Computed values

Q: What does DFT (LDA) give for MnI2 [C2/m]?
A: The volume per atom is 30.9 Å³ per atom.

Task: estimate the PET-OMat-S (machine-learned potential) result for Li3FeN2 [Ibam] (-2.4% uniaxial strain along [010]).
Answer: volume per atom 8.9 Å³ per atom